Simulation summary

With HSE06, we obtain for a (010) film of AgCo2NiF8 (about 10 Å thick (on the ordered crystal's own axes), with Cl for the outermost F) a total magnetic moment per atom of 0.75 μB per atom. Calculations on Ir2Si (No. 225) with r²SCAN yield a lattice constant a of 5.610 Å, a ρ_calc of 15.52 g/cm3, an average nearest-neighbor distance of 2.429 Å and a min. internuclear distance of 2.429 Å. In experiments on Ir2Si (Pnma), the density is 17.066 g/cm³ (X-ray).